formula; space group; functional; result
orthorhombic Sr2Pt2Sb; Immm; r2SCAN+rVV10; "ωp 3.61 eV; Fermi-surface rms average of vF 8.41 ×10⁵ m/s; ρ0λ product 33.5 ×10⁻¹⁶ Ω m²; minimum unscreened plasma frequency 0.87 eV; maximum plasma energy ħω_p 6.00 eV; ρ0λ along the best axis 12.5 ×10⁻¹⁶ Ω m²"
monoclinic Nb5Te8; C2/m; r2SCAN+rVV10; "Nb 4d projected DOS at the Fermi level (states/eV per Nb atom) 0.60; Te 5s projected DOS at the Fermi level (states/eV per Te atom) 0.006; Te 5p projected DOS at the Fermi level (states/eV per Te atom) 0.15"